First-principles data

| Formula | Space group | Method | Remark | Harmonic mean of the directional hole effective masses [m₀] |
|---|---|---|---|---|
| trigonal HfO6SbY | P312 | TASK | doubtful | 3.180 |